Simulation summary

crystal & symmetry & method & remark & result \\
\hline
BaPbMnSe$_3$ & Cmcm & r²SCAN+rVV10 & - & Mn 3d-band center vs. VBM (occupied states) -2.91 eV; per-atom electron population of the occupied Se(4p) states 5.0; Se 4p-band center vs. VBM (occupied states) -2.21 eV \\
Sc$_3$Pd$_4$Ge$_2$Si$_2$ & Immm & r2SCAN meta-GGA & - & formation enthalpy -0.94 eV atom⁻¹ \\
C$_3$H$_4$N$_4$O$_2$ & P2$_1$/c & r²SCAN+rVV10 & - & electron DOS effective mass 9.7 mₑ; conduction band effective density of states N$_c$ at room temperature 7.6e+20 cm⁻³; spacing of the two lowest CBs 0.00 eV; density of states effective mass of holes 21 mₑ; N$_V$ (300 K) 2.5e+21 cm⁻³; E(VB) − E(VB−1) 0.00 eV \\
Hf$_2$FeGa & P4/mmm & r2SCAN meta-GGA & - & volume-normalized absorption cross section of a small nanosphere in water (400–700 nm) 10 μm²/μm³; volume-normalized absorption cross section of a small nanosphere in water (700–1350 nm) 4.4 μm²/μm³ \\
AgZn & Cmcm & r2SCAN meta-GGA & - & electronic density of states at the Fermi level N(E$_F$) 0.24 per eV per atom \\
YSn3Se6 & P21/m & r²SCAN+rVV10 & - & per-atom electron population of the occupied Y(4d) states 1.8; per-atom electron population of the occupied Sn(5s) states 1.6; occupied Sn 5s band center relative to the Fermi level -6.73 eV; per-atom electron population of the occupied Sn(5p) states 1.9; per-atom electron population of the occupied Se(4p) states 4.5; occupied Se 4p band center relative to the Fermi level -3.04 eV \\
Mg$_8$Rh$_2$Pd & C2/m & r2SCAN meta-GGA & - & average volume per atom 17.6 A^3/atom \\
hexagonal K3TbSi2O7 & P63/mcm & HSE06 hybrid DFT & 4f levels left out & calculated band-gap energy 5.30 eV \\
C$_{16}$H$_{15}$NOS & P1 & r²SCAN+rVV10 & - & per-atom electron population of the occupied N(2p) states 3.5; N 2p-band center vs. VBM (occupied states) -4.11 eV; per-atom electron population of the occupied S(3p) states 3.7; S 3p-band center vs. VBM (occupied states) -3.96 eV \\
ScZr$_2$As$_2$ & P4/mbm & r2SCAN meta-GGA & - & imaginary dielectric function ε$_2$ (interband only) at 3 eV 14; imaginary dielectric function ε$_2$ (interband only) at 5 eV 10 \\
bismuth iron chromium oxide (Bi$_2$FeCrO$_6$) & R3 & r²SCAN+U & - & Fe spin moment magnitude (with SOC) 3.93 μ_B; Cr spin moment magnitude (with SOC) 2.34 μ_B; net spin magnetic moment including spin–orbit interaction 2.00 μB per formula unit \\
Ce$_3$Al & P2$_1$/m & r2SCAN meta-GGA & - & volume-normalized absorption cross section of a small nanosphere in water (400–700 nm) 13 μm²/μm³; volume-normalized absorption cross section of a small nanosphere in water (700–1350 nm) 3.7 μm²/μm³ \\